r²SCAN predicts that SrZrCu4Al2 in P-6m2 has an elastic modulus c<sub>11</sub> of 176 GPa, an elastic modulus c<sub>12</sub> of 55.6 GPa, an elastic modulus c<sub>13</sub> of 41.9 GPa, an elastic modulus c<sub>33</sub> of 94.1 GPa and an elastic modulus c<sub>44</sub> of 31.8 GPa.
r²SCAN gives Ca<sub>3</sub>Pt<sub>2</sub>Zn<sub>4</sub> in C2/m, #12 a NN Pt–Zn separation of 2.52 Å, a NN Ca–Zn separation of 3.05 Å and a NN Ca–Pt separation of 3.06 Å.
r2SCAN+rVV10 shifted to the HSE06 gap predicts that RbScCl<sub>4</sub> in Pbcn, #60 has a static refractive index n(0) of 1.64, an optical permittivity ε<sub>opt</sub> of 2.69, a refractive index at a wavelength of 589 nm of 1.67, a double refraction at long wavelengths of 0.021, an optical birefringence at 589 nm of 0.024 and an Abbe number V<sub>d</sub> of 34.
r2SCAN+rVV10 gives Ba<sub>2</sub>CaIr in Immm, #71 a Ca quadrupolar coupling constant C<sub>Q</sub> (absolute value) of 5.00 MHz and a highest Ca NQR frequency of 1.07 MHz.
r²SCAN predicts that Rh<sub>2</sub>CrGa in Fm-3m, #225 has an ε<sub>1</sub> at 633 nm of -1.7 and a dielectric loss factor ε″ at 633 nm wavelength of 31.
r²SCAN predicts that TaW4Mo5 in P4/mmm has a PDOS(E<sub>F</sub>) of tantalum 5d orbitals per eV per atom of Ta of 0.30, a PDOS(E<sub>F</sub>) of tungsten 5d orbitals per eV per atom of W of 0.27 and a PDOS(E<sub>F</sub>) of molybdenum 4d orbitals per eV per atom of Mo of 0.56.
r²SCAN predicts that BaPr<sub>2</sub>CoS<sub>5</sub> in I4/mcm, #140 has an average spin moment per Co atom including induced moments of 3 μB.
r²SCAN gives Cu6Au2Al in C2/m a bare intraband plasma frequency ħω_p of 7.26 eV, a lowest unscreened intraband plasma energy over electric-field directions of 6.72 eV, a LSPR quality factor −ε′/ε″ (λ = 633 nm) of 1.5, a solar absorptance of an opaque sample of 23 %, a VLT (10 nm film) of 37 % and a hyperbolic window width of 0.00 eV.
r2SCAN+rVV10 predicts that PbGe<sub>3</sub>Br<sub>8</sub> in R-3m, #166 has an E<sub>f</sub> of -0.7 eV per atom.
r²SCAN predicts that Mn<sub>3</sub>Pd<sub>12</sub>Pt in P4/mmm, #123 has a ρλ product along the least favorable axis of 13.2 ×10⁻¹⁶ Ω m² and a degree of transport spin polarisation of 42 %.
r²SCAN gives La<sub>5</sub>Al<sub>2</sub>Ge<sub>2</sub> in Cmce, #64 a magnetization M of 0.0 μB per atom.
r²SCAN gives SmCuP2 in I4/mmm an imaginary part of the interband dielectric function at 0.5 eV of 17, an imaginary part of the interband dielectric function at 0.75 eV of 21, an imaginary part of the interband dielectric function at 1 eV of 15, an imaginary part of the interband dielectric function at 1.25 eV of 11, an imaginary part of the interband dielectric function at 1.5 eV of 12 and an imaginary part of the interband dielectric function at 2 eV of 14.
r²SCAN predicts that MgPt<sub>3</sub>O<sub>6</sub> in Cmmm, #65 has an occupation n_5d per Pt atom of 7.9, a Pt 5d-band center vs. VBM (occupied states) of -4.18 eV, an occupation n_2p per O atom of 4.9 and an O 2p-band center vs. VBM (occupied states) of -5.42 eV.
r²SCAN predicts that HfRhZn11 in C2/m has an average Bader volume per Hf atom of 16.4 Å³, an average Bader volume per Rh atom of 17.8 Å³ and an average Bader volume per Zn atom of 14.1 Å³.
r2SCAN+rVV10 gives Tl<sub>4</sub>S<sub>3</sub> in P2<sub>1</sub>/c, #14 a calculated E<sub>g</sub>^dir (with SOC) of 0.96 eV.
r²SCAN predicts that Ag<sub>5</sub>Zn<sub>4</sub>Ga<sub>2</sub> in C2/m, #12 has a hyperbolic window width of 0.00 eV and an average interband contribution to Im(ε) in the 800–2500 nm range of 56.